DFT results

- gas-phase reaction SiMe2Cl2 → SiMe2Cl + Cl: PBE0-D3(BJ) reactant Si-Cl distance to the leaving group 2.060 angstrom, total Wiberg-Mayer bond order to the leaving ligand 0.88, relaxed bond force constant k$_{relaxed}$ for the bond that dissociates 267 N/m, q$_{Bader}$(leaving ligand) in the reactant -0.78 e, electronic dissociation energy to unrelaxed fragments 478 kJ mol⁻¹